Computed values

Calculations on PdAg2Sn in Fm-3m with PET-OMat-S (machine-learned potential) yield a lowest optical phonon at the zone centre (negative if imaginary) of 91.55 cm⁻¹. Calculations on NaBiTi₂O₆ in #12 with PBE+U (remark: doubtful: it includes the strain energy of another functional's geometry) yield an energy relative to the P4/mmm structure of 33.96 meV/atom. With DFT-r2SCAN, we obtain for akimotoite (MgSiO3) in R-3 (+3% biaxial strain in the (0001) plane, other dimensions held) a mean distance to the nearest neighbour of 1.847 Å, a shortest distance from Mg to its first shell of neighbours of 2.036 Å and a longest distance from Mg to its first shell of neighbours of 2.213 Å. With PBE+D3(BJ), we obtain for GeSi₃O₈ in #10 (-2.4% uniaxial strain along [100]) a hole mass (harmonic mean over directions) of 1.310 m_e.